Task: estimate the RPBE//r2SCAN+rVV10 result for the etch step (*O)2SiCl2 + HCl(g) → (*O)SiCl3 + *OH (HCl breaking the Si-O back bond) on OH-terminated α-quartz SiO₂(0001) (geminal silanols, 9.7 OH/nm²) (simulation cell of 1.44 nm²) (remark: r2SCAN+rVV10 missed its lab check on barriers).
Answer: barrier height ΔE‡ above the adsorbed pre-reaction complex 1.98 eV, ΔE‡ measured from the separated reactants 2.03 eV, backward barrier 0.82 eV and overall barrier height (largest energy of any state relative to any preceding state) 2.03 eV